Simulation summary

1. pristine C54-TiSi2(001), reaction MoO2Cl2 → MoO2Cl* + Cl* at a full inhibitor layer of acetylacetone (enol) (bound by Hacac → C5H7O2* + H*; 2.6 per nm²), A = 1.57 nm², P = 10 Pa: transition-state theory on r2SCAN+rVV10 (remark: not checked against measurements; from a constrained structure, not a true saddle; other bonds change too; the adsorbed precursor is ionized, so this holds only at about one per cell; the inhibitors move aside, over an unknown barrier; the product can fall back, so it assumes a further step that takes 1 s; the slab has a lower form; the top may be a constrained point on the way into the layer; with estimated vibrations) log10 of the net turnover frequency in s⁻¹ at 250 °C, neglecting competing reactions 3.5, log10 of the net turnover frequency in s⁻¹ at 400 °C, neglecting competing reactions -0.3, log10 of the net turnover frequency in s⁻¹ at 550 °C, neglecting competing reactions -2.8
2. Mo(110), with half a layer of O in threefold hollows (2×1), surface Mo atom (bonded to O and 10 Mo, and to F of the adsorbate; 1.1 Å below the adsorbate-free surface's top heavy atom; one of 4 alike) beside the adsorbed product of the step WF6 → WF5* + F*, coverage 0.89 per nm²: RPBE ΔSCF on r2SCAN+rVV10 geometries (remark: its lab check passed, but had no case like this; the product may have lower forms) Mo 3d5/2 core-level binding energy (CLBE, Fermi-level reference, aligned to one measured peak) 228.06 eV, Mo 3d5/2 CLS relative to the substrate component 0.16 eV
3. Mo(110)/amorphous Al2O3/Mo(110) with an excess of 6.2 O atoms nm⁻², Al atom (bonded to 3 O at 1.76 to 1.81 Å and 1 N at 1.87 Å; bonded to the added N; 3.1 Å into the amorphous Al2O3 from the electrode's outer plane) at interstitial N (1.3 Å outside the electrode's outer plane) in a stack: PBEsol ΔSCF on r2SCAN geometries (remark: atoms' shifts narrowly missed their lab check; one small model of the interface; the stack has a lower, rebuilt form; includes a wider rearrangement of the stack; the frozen core made Al's shifts 12% off in test molecules) EB(Al 2p, with defect) − EB(Al 2p, same atom without defect) -0.77 eV, initial-state term of ΔEB(Al 2p) relative to the same atom in the defect-free model -0.66 eV, ΔEB^final(Al 2p), screening term only, vs. the same atom without the defect -0.11 eV
4. gaseous TeF5, name: tellurium pentafluoride: binary-encounter-Bethe (BEB) theory on Hartree-Fock orbitals with an ωB97M-V threshold (remark: not checked against measurements) kiz (Maxwellian, Te = 2 eV) 1.4e-17 m³/s, kiz (Maxwellian, Te = 3 eV) 2.1e-16 m³/s, kiz (Maxwellian, Te = 5 eV) 2.7e-15 m³/s, kiz (Maxwellian, Te = 10 eV) 2.5e-14 m³/s
5. gaseous N,N'-diisopropylformamidine (HiPr-fmd), C atom (bonded to 3 H and C; the higher in binding energy of 2 such; one of 2 alike), isolated molecule: HSE06 ΔSCF on r2SCAN+rVV10 geometries C 1s BE (vs. E_vac, one-point calibration to experiment) 290.23 eV, EB(C 1s) − EB(C 1s of C bonded to 4 H in gas-phase CH4) -0.61 eV
6. SiO2 (amorphous, Si-CH3 coverage 4.1 nm⁻²), C atom (in a molecule with no bond to the surface; bonded to 4 C) of intact adsorbed dicobalt hexacarbonyl tert-butylacetylene, areal coverage of 0.69 per square nanometer: r2SCAN on r2SCAN+rVV10 geometries (remark: one small patch, and a learned potential made the glass) atoms-in-molecules (AIM) charge on C in the ground state 0.14 e, Bader charge of C with the core hole (hole charge included) -0.97 e, increase in the adsorbate's Bader electron population with the core hole (an overestimate of the charge transfer) 0.03
7. COOH adsorbed on the Ru(0001) surface at an ethylbenzene precoverage of 1.3 nm⁻², 1.59 nm² cell, PhEt: ethylbenzene: r2SCAN+rVV10//rev-vdW-DF2 (remark: the same calculation in rev-vdW-DF2 missed its lab check on clean surfaces; the clean surface's cell may differ in width) shift in adsorption energy vs. the clean surface (positive if weaker) -0.30 eV
8. hexagonal magnesium diboride: PBEsol + Boltzmann transport with electron-phonon scattering (remark: the same calculation in r2SCAN missed its lab check on Hall coefficients for a constant mean free path; the phonons aren't converged) weak-field ordinary Hall coefficient at 295 K with the magnetic field along the a axis -0.397 ×10⁻¹⁰ m³/C, 295 K low-field ordinary Hall coefficient (B along c, electrons negative, holes positive) 1.61 ×10⁻¹⁰ m³/C, low-field ordinary Hall constant at 295 K, averaged over field directions (positive if hole-like) 0.272 ×10⁻¹⁰ m³/C, phonon-limited Hall mobility at 295 K from direction-averaged transport coefficients 4.8 cm2/V·s
9. reaction SiH2(NH2)(NHSiH3) + H3PO4 → P(O)(OH)2(OSiH2NH2) + SiH3(NH2) in aqueous solution, undissociated species, c = 1 mol/L, pure H2O as implicit solvent only: LC-ωPBE-D3(BJ)/SMD//B3LYP-D4 (remark: checked against only a few measurements) ΔrG(25 °C) -44.6 kJ/mol
10. Au (Fm-3m), in shear on (111) along [-1-12], other stresses relaxed: r²SCAN τ_true(γ = 1.4%) 0.18 GPa, τ_true(γ = 3.5%) 0.51 GPa, τ_true(γ = 7%) 1.15 GPa
11. CH3NCH(ads) → CH3N(ads) + CH(ads) on mixed-terminated (Al/Co) CoAl(110): RPBE//rev-vdW-DF2 barrier height from the adsorbed reactant to the transition state 1.15 eV
12. process e⁻ + Nb(SH)2 → Nb(SH) + SH⁻ (dissociative attachment, gas phase): ωB97M-V//ωB97X-D3(BJ) (remark: not checked against measurements) minimum energy thermochemically required for the reaction at 0 K 1.43 eV
13. gas-phase dissociative electron attachment e⁻ + Bi(NMe2) → Bi + NMe2⁻: B2GP-PLYP-D3(BJ)//ωB97X-D3(BJ) (remark: not checked against measurements; a ground state's spin is unsure) minimum energy thermochemically required for the reaction at 0 K 1.15 eV
14. fluorinated β-Ga2O3(010) with 11.6 F/nm², reaction Ga* + 3 F* + 3 Sn(acac)2(g) → Ga vacancy + Ga(acac)3(g) + 3 SnF(acac)(g) at a top Ga atom (originally bonded to 3 F and 2 O), lateral cell area of 1.37 nm²: HSE06-D3(BJ)//r2SCAN+rVV10 (remark: r2SCAN+rVV10 missed its lab check on which materials etch; the surface is metastable, as it has a lower form) total reaction energy per atom removed 2.51 eV
15. hydrogen interstitial defect in a-In-Ga-O, In/Ga = 1/5, Ga–H configuration (1.54 Å), 2.56 Å between H and the closest O, charge state q = -1: r²SCAN (remark: a learned potential made the glass; this method's wavenumbers just missed their lab check) highest H vibrational frequency in the harmonic approximation 2008 1/cm, Bader charge of H -0.37 e
16. decomposition of adsorbed CCCC to 2 C2* on tetragonal WSi2(112) terminated by Si: RPBE//rev-vdW-DF2 (remark: the saddle has no imaginary mode on a rigid slab; the surface itself rearranges) barrier height from the adsorbed reactant to the transition state 1.87 eV
17. polar Pca2₁ ZrO2 containing Ga on 6.25% of cation sites together with compensating O-site vacancies on 1.56% of O sites, 0 GPa, Zr30Ga2O63 quasirandom supercell, single configuration: LDA (remark: not checked against measurements) K_VRH 213 GPa, G_VRH 91 GPa
18. 2×1-reconstructed Si(100) slab with both atoms of every dimer singly H-terminated, surface Si atom (bonded to 3 Si, and to Si of the adsorbate; level with the adsorbate-free surface's top heavy atom) beside the adsorbed product of the step Si-H* + SiH3(NiPr2) → Si-SiH3* + HNiPr2, areal coverage of 0.85 per square nanometer: r2SCAN+rVV10 (remark: the product may have lower forms) min. Si-Si bond distance 2.36 Å, d_max(Si–Si) 2.41 Å, bond length from surface Si to adsorbate Si 2.34 Å
19. interfacial Ti at coincident Cu(111)/w-AlN(000-1) (N-terminated), Γ = 1/0.72 atoms/nm², 13:9 interface supercell, twisted by 13.9°, AlN lattice strained -2.2% and -2.2%: RPBE (remark: the same calculation in r2SCAN missed its lab check; an idealized interface, with no sites tried inside the AlN; the fracture surfaces are metastable; the conductor would break within itself first; includes a transfer of charge that parted faces wouldn't have) effect of solute on work of separation, per solute atom, Rice-Wang (positive = cohesion-enhancing, negative = embrittling), AlN-side fracture surface carrying the solute -3.91 eV
20. gas-phase reaction Ag(NEtMe) → AgH + MeN=CHMe: PBE0-D3(BJ) (remark: not checked against measurements) 298 K reaction enthalpy 28.3 kJ/mol, reaction entropy at 298 K and 1 bar 141 J/(mol K)
21. insertion reaction ZnCl2 + SiH2 → Zn(SiH2Cl)Cl in the gas phase: ωB97X-D3(BJ) entropy of reaction at 298 K and 1 bar -132.2 J/(mol K), zero-point energy correction to the reaction enthalpy 16.3 kJ/mol
22. an adlayer of NO on Si-terminated TiSi(210) (axes b < c < a), 0.97 nm² cell: r2SCAN+rVV10//rev-vdW-DF2 (remark: not checked against measurements; the surface itself rearranges; at best metastable in rev-vdW-DF2) integral adsorption energy per adsorbate at 12.3 nm⁻² (negative if bound) -2.14 eV
23. the reaction Ti(CH3CH(CH3)O)4(NH2)* → Ti(CH3CH(CH3)O)3(NH2)* + CH3CH(CH3)O* on N/Ti-terminated TiN(100): harmonic transition-state theory on rev-vdW-DF2 (remark: this method missed its lab check on barriers) base-10 logarithm of the forward reaction rate constant in s⁻¹ at 200 °C -0.1, base-10 logarithm of the forward reaction rate constant in s⁻¹ at 300 °C 2.3, base-10 logarithm of the forward reaction rate constant in s⁻¹ at 400 °C 4.0, log₁₀(k_−1/s⁻¹), reverse step, per site with θ = 1 for each reacting adsorbate, T = 300 °C 1.8
24. exchange reaction TiCl4(g) + SiH2I2(g) → TiCl3I(g) + SiH2ClI(g): PBE0-D3(BJ)//ωB97X-D3(BJ) (remark: not checked against measurements) ΔHr(T = 298 K) -1.6 kJ/mol
25. SiH2F2 adsorbed on Si-terminated TaSi2(10-12): r2SCAN+rVV10//rev-vdW-DF2 (remark: the same calculation in rev-vdW-DF2 missed its lab check) adsorption energy, with more negative values meaning stronger binding -0.95 eV, formation energy w.r.t. HF(g) + SiH4(g) + H2(g) -3.56 eV
26. gas-phase dissociation ZrCp2Me2 → ZrCpMe2 + Cp: PBE0-D3(BJ)//ωB97X-D3(BJ) (remark: not checked against measurements) bond dissociation energy at 0 K 4.22 eV
27. MoSi2 (molybdenum disilicide), step edge parallel to [3-31] between (110) terraces, C11b structure, unreconstructed, one layer high, from the vicinal (4 3 -3) surface with terraces 7.9 Å wide: GGA-PBEsol relaxation-induced lowering of the step energy E_step per repeat unit along the edge 276 meV, total coordination deficit per step period relative to the terraces (r_cut = 3.13 Å) 6, periodicity L along the step direction 7.82 Å, height of the surface step 2.26 Å
28. rutile-type iridium dioxide, r2SCAN-optimized geometry: HSE06 average Fermi velocity 4.56 ×10⁵ m/s
29. the Σ27 (552)[1-10] symmetric tilt grain boundary in fcc Cu: r2SCAN + Landauer transport (remark: this method missed its lab check) RA 0.241 fΩ m², mean probability of electron backscattering at the interface 21.7 %, conductance per area from the Landauer formula 0.9003 ×10¹⁵ S/m²
30. dissociative electron capture by gaseous TiF3Cl to give TiF2Cl + F⁻: r2SCAN-D4//ωB97X-D3(BJ) (remark: not checked against measurements) minimum energy thermochemically required for the reaction at 0 K 2.62 eV
31. W (tungsten) (Im-3m, #229), freestanding 0.67-nm-thick (110)-oriented thin film, 3 layers of atoms, upper face decorated with ordered oxygen adatoms (7 nm⁻²), J ∥ [001], T = 300 K: PBEsol + non-self-consistent spin-orbit coupling on rescaled r2SCAN geometries (remark: not checked against measurements) ballistic conductance per unit width 7.09 G₀/nm, ballistic electrical conductance divided by cross-section area 0.821 ×10¹⁵ S/m², Sharvin conductance per unit area relative to the bulk value 0.922, CRTA conductivity divided by the bulk value at identical τ 0.613, ballistic conductance relative to the clean film along the same crystal direction 0.625
32. amorphous InGaO_x (In/Ga = 1/2), In atom (neighbours O at 2.05, 2.11, 2.13, 2.13, 2.16 and 2.39 Å; nearest metal Ga at 3.10 Å; 4.7 Å from the defect) at an O vacancy holding one H (charge 0; as H on metal; the missing O was bonded to 2 In and 1 Ga; nearest metals Ga at 1.8 Å, In at 2.2 Å, In at 2.3 Å, Ga at 3.0 Å and Ga at 3.4 Å): HSE06 on r2SCAN geometries (remark: not checked against measurements; a learned potential made the glass; this method's Ga and In couplings were 30 to 70% too small in two measured radicals; the isotropic part lacks core polarization; this form is never the stable one in HSE06) isotropic part of the ¹¹⁵In hyperfine tensor 51.4 MHz, principal ¹¹⁵In hyperfine coupling constant of least magnitude 49.0 MHz, principal ¹¹⁵In hyperfine coupling constant of intermediate magnitude 49.3 MHz, ¹¹⁵In hyperfine interaction along the principal axis of strongest coupling 56.0 MHz